First-principles data

Cl-covered Si(001)-2×1, strained by −3.0% in its plane, reaction SiH4(g) + Cl* → H* + SiH3Cl(g) (exchange with a surface group; the two bonds swap partners) at a surface Si atom, 2.22 nm² cell by HSE06-D3(BJ)//r2SCAN+rVV10 (remark: not checked against measurements) -> adsorption energy before reaction (negative if bound) -0.15 eV, energy change on going from the separated reactants to the separated products 0.00 eV, E(adsorbed products) − E(separated reactants), before desorption 0.22 eV
α-quartz SiO2(0001) with 9.7 geminal silanols per nm², etch step (*O)SiF3 + HCl(g) → *OH + SiClF3(g) (HCl breaking the last Si-O back bond; once the site has reacted with 1 HF), 1.44 nm² cell by r2SCAN+rVV10 (remark: not checked against measurements) -> adsorption energy before reaction (negative if bound) -0.30 eV, energy change of reaction, separated reactants to products after desorption 0.34 eV, energy of the adsorbed products relative to the separated reactants, before desorption -0.13 eV, product desorption energy 0.47 eV